Computed values

At the LAK on r²SCAN geometries level, an O atom (bonded to 3 In; 3.43 Å from the defect) at an O vacancy holding one H (charge -1; as H on metal; the missing O was bonded to 3 In; nearest metals In at 2.0 Å, In at 2.2 Å, In at 2.3 Å, Ga at 3.2 Å and Zn at 3.6 Å) in low-density amorphous InGaZnO₄ (4.75 g/cm³) (remark: such values missed their lab check; a learned potential made the glass; it may ionize in a larger cell; metals trap two of the electrons, and in HSE06 such forms are almost never as stable as charge +1) shows an electric quadrupole coupling constant C_Q of the O-17 nucleus of 4.88 MHz.